Calculated properties

beta-tungsten diphosphide(010), 22.3 Å thick; DFT (PBEsol); average nearest-neighbor distance ⟨dNN⟩: 2.273 Å; slab thickness d between the centres of the outermost atoms: 21.31 Å; shortest interatomic distance d_min: 2.150 Å